DFT results

LAK + Boltzmann transport run on hexagonal close-packed ruthenium (0001) with 4.0 × 10¹⁸ oxygen atoms per m², deposited randomly and annealed, average of 2 samples, 101 Å² surface supercell (remark: the same calculation in r2SCAN missed its lab check; the samples are probably one ordered structure) finished: drift-momentum loss fraction 1 − p on electron scattering (specular = 0) = 0.677, surface-scattering contribution to the resistivity–thickness product per surface, thick-film limit = 4.85 μΩ cm nm
HSE06 on r2SCAN geometries run on a-InGaZnO4 (cooling rate 3 K/ps), O atom (bonded to 1 In, 1 Ga and 2 Zn; 3.43 Å from the defect) at interstitial H (charge -1; as a hydroxyl; nearest metals Ga at 2.5 Å, Zn at 2.5 Å, In at 2.6 Å, In at 2.6 Å and Zn at 3.3 Å) (remark: such values missed their lab check; a learned potential made the glass; it may ionize in a larger cell; metals trap two of the electrons, and in HSE06 such forms are almost never as stable as charge +1) finished: oxygen-17 quadrupolar coupling C_Q = -3.16 MHz
transition-state theory on r2SCAN+rVV10 run on dried a-SiO2 substrate with strained Si exposed at the surface and free OH at 1.4 groups/nm², reaction O-H* + Ge2H6 → O-GeH2(GeH3)* + H2, A = 1.45 nm², P = 10 Pa (remark: this method missed its lab check on sticking probabilities; one patch of a glass that a learned potential made; the slab has a lower form; with estimated vibrations) finished: log10 of the net rate per site in s⁻¹ at 150 °C, ignoring competing reactions = -18.6, log10 of the net rate per site in s⁻¹ at 250 °C, ignoring competing reactions = -15.2, log10 of the net rate per site in s⁻¹ at 350 °C, ignoring competing reactions = -12.9, log10 of the net rate per site in s⁻¹ at 450 °C, ignoring competing reactions = -11.2
PBE0-D3(BJ)//ωB97X-D3(BJ) run on reaction of Ir(CH2CHCH2)(CO)3 with HI to form IrI(CO)3 and CH3CHCH2 in the gas phase (remark: the same calculation in ωB97M-V missed its lab check on activation energies; part of the path wasn't followed, so the barrier may be higher) finished: activation enthalpy at 298 K relative to the separated reactants on the singlet surface = 8.5 kJ/mol
DD-r2SCAN run on monoclinic HfO2, substitutional chromium on the hafnium site, net spin moment: 3 μB for charge -1, 4 μB for charge -2 finished: (2−/1−) thermodynamic transition level above the valence band edge = 5.04 eV, (2−/1−) thermodynamic transition level below the conduction band edge = 1.54 eV
r2SCAN ΔSCF on r2SCAN+rVV10 geometries run on bare RuAl (110) substrate, surface Ru atom (bonded to 6 Al and 4 Ru, and to 2 C of the adsorbate; 0.1 Å above the adsorbate-free surface's top heavy atom) beside intact adsorbed acetylacetone (enol), at a coverage of 1.00/nm² (remark: its lab check passed, but had no case like this; its calibration, in a metal, may not carry over) finished: Fermi-referenced Ru 3d5/2 XPS binding energy calibrated to a single measured peak = 278.88 eV
RPBE//rev-vdW-DF2 run on surface reaction CH3C(CH2)CH3(ads) + O(ads) → CH3C(CH2)CH2(ads) + OH(ads) on Mo(321) (remark: not checked against measurements) finished: Δ_rE for separately adsorbed species = -0.10 eV
r2SCAN+rVV10 run on a-Si3N4 slab terminated by NH2 (4.3 nm⁻²) and NH (4.3 nm⁻²), reaction [C2H3O2]* + Mo(C6H6)2 → [C2H3O2]Mo(C6H6)* + C6H6 at a full inhibitor layer of acetic acid (bound by AcOH + NH2* → C2H3O2* + NH3; 4.3 per nm²), less one molecule per cell,, 1.16 nm² supercell (remark: not checked against measurements; a structure isn't fully relaxed; its edge-sharing tetrahedra may be unusually reactive; one patch of a glass that a learned potential made; the separated products may be too high; the slab has a lower form) finished: net reaction energy with reactants and products at infinite separation = -0.14 eV
ωB97M-V//r2SCAN+rVV10 run on HCOOH on Si(100)(2×1) with a single NH2 and a single H on each dimer, the NH2 groups aligned on one side of the row, coverage 0.85 per nm², reacted: 1 of its O on 1 Si, its C on 1 Si, inserted into a surface bond, and in the surface 1 Si-Si bond opened (remark: not checked against measurements; other products may be lower) finished: reactive adsorption energy from the gas (negative if exothermic) = -1.17 eV
r2SCAN+rVV10 on rev-vdW-DF2 geometries run on pristine α-Al2O3(0001), ordered monolayer of the amine C6H7N (R-NH2 → RNH2*, R = phenyl), packing density 5.11 molecules/nm², 2 per supercell (remark: this kind of calculation missed its lab check; such changes were mostly too negative) finished: work function shift relative to the uncoated surface, from the vacuum potential step in the absence of band bending = -3.21 eV
r2SCAN with HSE06 band edges run on zinc blende GeSi, substitutional yttrium on the germanium site, growth conditions chosen to minimise the dopant's formation energy, chemical potentials of -2.07 eV (Y) and 0 eV (Ge) referenced to the elements (remark: not converged with the cell's size; not checked against measurements) finished: E_f(q = 0, E_F = E_VBM) = 4.42 eV, E_f(q = -1, E_F = E_VBM) = 4.75 eV, defect formation energy E^f for a mid-gap Fermi level = 4.20 eV